1. Cu3AsSeS3 (space group Ama2): HSE06 (remark: doubtful: it includes the strain energy of another functional's geometry) formation energy -0.3 eV/atom
2. Al4InNP4 (space group R3m, #160): HSE06 calculated smallest direct gap 0.499 eV
3. tungsten disilicide (space group Pnma, #62): rev-vdW-DF2 density of states within about 0.4 eV of the Fermi level 0.104 states/eV per atom
4. C6Cr3Ti2W (space group C2/m, #12): SevenNet-0 (machine-learned potential) shear modulus (Hill average) 52.89 GPa, Young's modulus (Hill average) 147.8 GPa, Poisson's ratio (Hill average) 0.398, longitudinal speed of sound in a polycrystal 6.446 km/s, transverse speed of sound in a polycrystal 2.659 km/s, elastic Debye temperature 424.6 K